Simulation summary

CdMg2O8Pt2Zn (space group Imm2); r²SCAN; lattice constant a 6.017 Å; lattice constant b 6.228 Å; lattice constant c 8.663 Å; crystallographic density Dx 7.617 g/cc; ⟨dNN⟩ 2.011 Å; d_min(Mg–first shell) 2.026 Å
TiSnTaSe6 (space group P3m1); optB88-vdW; density of states N(E) averaged over approximately EF ± 0.2 eV 0.344 states/eV per atom
ZrPtRuZn (space group F-43m); GGA-PBEsol (remark: without LO-TO splitting); highest-frequency Γ mode without LO–TO splitting 208 cm⁻¹
HfSe3TeTi (space group P3m1); rVV10 (remark: without LO-TO splitting); highest-frequency Γ mode without LO–TO splitting 259 cm⁻¹
Ba2CdSn2Zn (space group C2/m); HISS; density of states N(E) averaged over approximately EF ± 0.4 eV 0.190 states/eV per atom
BaLaH5 (space group C2/c); HSE (remark: without LO-TO splitting); highest-frequency Γ mode without LO–TO splitting 1206 cm⁻¹
Sc2HfIr3 (space group P2/m); HSE; average volume per atom 16.8 Å3/atom
Mo2NiSi2 (space group P4/mbm); GGA-PBEsol (remark: doubtful); bulk resistivity at room temperature 88.2 μΩ·cm